1. atomic hydrogen on the aluminum/cobalt-terminated CoAl(110) surface precovered with oxygen at 4.4 atoms/nm², 0.91 nm² surface supercell: rev-vdW-DF2 (remark: the layer rearranges into a lower form than its reference) shortest H-Co distance (adsorbate H, surface Co) 1.70 Å, shortest H-Al distance (adsorbate H, surface Al) 1.99 Å